Simulation summary

DD-r2SCAN predicts that Li on Zn's site in wurtzite ZnO in P63mc (net spin 1 μB at charge 0 and 0 μB at charge -1) (remark: this level is far from its measurements) has a transition level above valence band (0/-1) of 0.65 eV and a transition level below conduction band (0/-1) of 2.70 eV. In the lab, ZnO (P63mc) shows a defect level above the valence band of 300 meV, or 0.3 eV (for Li, shallow acceptor, approximate) and a defect level above the valence band of 280 meV (for Li, acceptor, Zn site).